Compound & Case & Theory & Remark & s contribution to the local spin moment in the PAW sphere [electrons] & p component of the local spin magnetization in the PAW sphere [electrons] & Atomic d spin population ρ_d within the PAW radius [electrons] \\
\hline
amorphous InGaZnO4 of low density (5.53 g/cm³) & In atom (neighbours O at 2.08, 2.10 and 2.24 Å; H at 1.68 Å; nearest metal In at 3.37 Å; 1.68 Å from the defect) at an O vacancy with one H 2.4 Å away (charge 0; as H on metal; the missing O was bonded to 2 In and 1 Zn; the metals nearest to the vacant site are In at 1.9 Å, In at 2.3 Å, Zn at 2.4 Å, In at 3.2 Å and Zn at 3.3 Å) & LAK on r²SCAN geometries & a learned potential made the glass; this form is never the stable one in HSE06 & -0.008 & -0.001 & 0.007 \\
amorphous gallium zinc oxide with an atomic Ga:Zn ratio of 5:1 & Ga atom (neighbours O at 1.81, 1.90, 1.91, 1.94 and 2.15 Å; nearest metal Ga at 2.94 Å; 3.14 Å from the defect) at an O vacancy holding one H (charge 0; as H on metal; the missing O was bonded to 2 Ga and 1 Zn; nearest metals Ga at 1.6 Å, Zn at 2.1 Å, Ga at 2.8 Å, Ga at 3.1 Å and Ga at 3.2 Å) & HSE06 on r²SCAN geometries & a learned potential made the glass; this form is never the stable one in HSE06 & 0.003 & 0.001 & 0.000 \\